## Li2ScInO4 (I-4m2)
PBEsol results
ΔE_f: -2.4 eV/atom

## TiS (F-43m)
PW91 results
remark: doubtful: it includes the strain energy of another functional's geometry
ΔE_f: -1.0 eV/atom
measured: TiS (P63/mmc): formation enthalpy -65 kcal/mol (298 K)

## Co2 Ru1 (P-3m1, trigonal)
PBE results
ΔE_f: 0.2 eV/atom

## Ir1 La1 Si3 (I4mm, tetragonal)
RPBE results
ΔE_f: -0.8 eV/atom